| Crystal | Space group | Functional | DOS at the Fermi level [per eV per atom] |
|---|---|---|---|
| V3Rh2Ir | No. 46 | r2SCAN | 0.51 |